triclinic Ge2ZnO2BrCl (P-1) | rev-vdW-DF2 | mean electron mass 0.50 m_e
triclinic Mg4Sn3GeN8 (P1) | r2SCAN meta-GGA | mean electron mass 0.20 m_e